crystal  symmetry  case  theory  remark  result
amorphous GaZnO_x (Ga/Zn = 1/1)  -  Ga atom (bonded to 4 O; 3.57 Å from the defect) at an O vacancy holding one H (charge +1; as H on metal; the missing O was bonded to 2 Ga and 1 Zn; nearest metals Ga at 1.8 Å, Ga at 2.7 Å, Zn at 3.0 Å, Zn at 3.5 Å and Ga at 3.6 Å)  r²SCAN  such values missed their lab check; a learned potential made the glass  NQCC C_Q for Ga-71 13.3 MHz; asymmetry parameter of the nuclear quadrupole interaction 0.60
4H-silicon carbide  #186  substitutional Tc impurity at the Si site (TcSi), 4H polytype, charge 0, spin 1/2, on the quasi-cubic site of Si, about C1 symmetry, nucleus: Si with 4 C at 1.87 to 1.89 Å, 3.1 Å from the atom with the most spin  r2SCAN on HSE06 geometries  the isotropic part lacks core polarization  isotropic part of the ²⁹Si hyperfine tensor -21.3 MHz; b(²⁹Si) (A∥ = a + 2b) -2.05 MHz
bixbyite In2O3  Ia-3  C on O's site next to Ga on In's site, charge +4, C1 symmetry  RPBE at r2SCAN's lattice  the defect has a further local mode, which wasn't calculated  mean C–O distance (defect C to 2 O neighbours) 1.276 Å
bare (0001)-oriented β-Si₃N₄ surface  -  surface Si atom (bonded to 3 N, and to N of the adsorbate; 0.2 Å below the adsorbate-free surface's top heavy atom; one of 3 alike) beside reacted Ti(NMe2)4 (split into C6H18N3Ti (on N and Si) and C2H6N (on Si)), at a coverage of 0.67/nm²  PBEsol ΔSCF on r2SCAN+rVV10 geometries  its lab check passed, but had no case like this; the surface is metastable, as it has a lower form; other products may be lower  Si 2p3/2 binding energy (referenced to the vacuum level of the adsorbate-free surface, calibrated to one measured line) 106.96 eV; ΔBE(Si 2p3/2) vs. the substrate peak 0.23 eV
Ga_Cd-doped wurtzite CdS (P63mc, 6.25% of Cd sites, 1.2×10²¹ cm⁻³)  -  periodically arranged neutral impurities, cell dimensions from r2SCAN+rVV10 for the undoped crystal, no spin-orbit interaction  TASK on r2SCAN geometries  not checked against measurements  energy shift of the top of the valence band on doping, with the cores of the host atoms lined up -0.067 eV; spectral weight retained by the valence band edge 92 %; Ga character at the top of the valence band 0.2 %; energy shift of the bottom of the conduction band on doping, with the cores of the host atoms lined up -0.405 eV; retained spectral weight at the conduction band minimum (CBM) 73 %; Ga character of the CBM 19 %
amorphous phase of Si₄O₅N₂  -  reaction Si-O + HBr → Si-Br + H-O of one molecule with one Si-O bond, product structure for one 1.61 Å bond taken as typical, between an attacked Si with 3 O and 1 N nearest neighbours and a leaving O with 2 Si at 149° to the bond  r2SCAN+rVV10  a learned potential made the glass; the attacked bond doesn't fully break  attacked-Si Bader charge 3.14 e; net atomic charge of the leaving O from Bader analysis -1.54 e; Bader charge q of the Br from the incoming molecule -0.70 e; QTAIM charge of the transferred H atom 0.68 e
wurtzite aluminum nitride  -  complex formed by a substitutional O impurity at the N site and a N monovacancy (ON–VN), charge -2, Cs symmetry, atom: the defect's O, with 3 Al as neighbours  RPBE at r2SCAN's lattice  -  Einstein frequency along the stiffest axis (all other atoms fixed) 611 cm^-1
single Hf adatom at a densely packed step edge of Au(100)  -  -  GGA-PBEsol  the same calculation in r2SCAN+rVV10 missed its lab check on barriers; the adatom is metastable, as it's lower once it enters or rearranges the surface  Ea for hopping along the step foot 0.494 eV